Simulation summary

With r2SCAN+U, we obtain for NaNi2Al2Ge2SbO12 [C2, #5] a shear modulus of 36 GPa and a Young's modulus of 93 GPa.
Calculations on LuSbBr3 [P-3, #147] with HSE06 with spin-orbit coupling yield a calculated band gap of 1.31 eV.